Calculations on the reaction [C4H9O3P]H* + RuCp2 → [C4H9O3P]Ru(C5H5)* + CpH (RuCp2 = bis(cyclopentadienyl)ruthenium) at a full inhibitor layer of butylphosphonic acid (bound by BuPO3H2 + OH* → PC4H10O3* + H2O; 0.7 per nm²) on methylated a-SiO₂ representing SiOCH, with surface densities of 2.8 nm⁻² for Si-CH₃ and 1.4 nm⁻² for OH (cell footprint 1.45 nm², gas pressure set to 10 Pa) with transition-state theory on ωB97M-V//r2SCAN+rVV10 (remark: not checked against measurements; one patch of a glass that a learned potential made; the slab may have a lower form; with estimated vibrations) yield a log10(r_net / s⁻¹) per site at 150 °C, competing reactions neglected of -21.9, a log10(r_net / s⁻¹) per site at 250 °C, competing reactions neglected of -17.8 and a log10(r_net / s⁻¹) per site at 350 °C, competing reactions neglected of -15.0. With transition-state theory on rev-vdW-DF2//r2SCAN+rVV10, we obtain for the reaction Ru(EtCp)2 → Ru(EtCp)* + EtCp* (Ru(EtCp)2 = bis(ethylcyclopentadienyl)ruthenium) on clean (0001) surface of ruthenium (cell footprint 1.01 nm², gas pressure set to 10 Pa) (remark: this method missed its lab check on sticking probabilities; a higher saddle may lie on the way; a structure isn't fully relaxed; crowded by its periodic images; the adsorbed molecule has a nearly broken bond; with estimated vibrations) a log10(r_net / s⁻¹) per site at 150 °C, competing reactions neglected of -4.5, a log10(r_net / s⁻¹) per site at 250 °C, competing reactions neglected of -1.1, a log10(r_net / s⁻¹) per site at 350 °C, competing reactions neglected of 1.1 and a log10(r_net / s⁻¹) per site at 450 °C, competing reactions neglected of 2.8. With transition-state theory on optB88-vdW//r2SCAN+rVV10, we obtain for the reaction O-[C3H9Si]* + Hf(NMe2)4 → O-Hf(NMe2)3* + [C3H9Si]NMe2 (Hf(NMe2)4 = tetrakis(dimethylamido)hafnium) at a full inhibitor layer of (dimethylamino)trimethylsilane (bound by SiMe3(NMe2) + H* → SiC3H9* + C2H7N; 2.0 per nm²), less one molecule per cell, on β-Si3N4(0001) with 6.0 OH and 6.0 NH per nm² (1.50 nm² cell, gas at 10 Pa) (remark: not checked against measurements; an unconfirmed saddle; the separated products may be too high; the slab has a lower form; with estimated vibrations) a log10(r_net / s⁻¹) per site at 150 °C, competing reactions neglected of -18.5, a log10(r_net / s⁻¹) per site at 250 °C, competing reactions neglected of -13.6 and a log10(r_net / s⁻¹) per site at 350 °C, competing reactions neglected of -11.8. With transition-state theory on optB88-vdW//r2SCAN+rVV10, we obtain for the reaction MoCl5 → MoCl4* + Cl* on wz-CoO(0001) with 5.7 bridging OH nm⁻², as a model of the native oxide on cobalt (cell footprint 1.40 nm², gas pressure set to 10 Pa) (remark: r2SCAN+rVV10 missed its lab check on sticking probabilities; a higher saddle may lie on the way; a lower path may exist; includes a rearrangement of the surface; its electronic state is in doubt; other bonds change too; the product can fall back, so it assumes a further step that takes 1 s; this method nearly closes the oxide's gap) a log10(r_net / s⁻¹) per site at 150 °C, competing reactions neglected of -2.0, a log10(r_net / s⁻¹) per site at 250 °C, competing reactions neglected of -1.6, a log10(r_net / s⁻¹) per site at 350 °C, competing reactions neglected of -1.3 and a log10(r_net / s⁻¹) per site at 450 °C, competing reactions neglected of -1.1.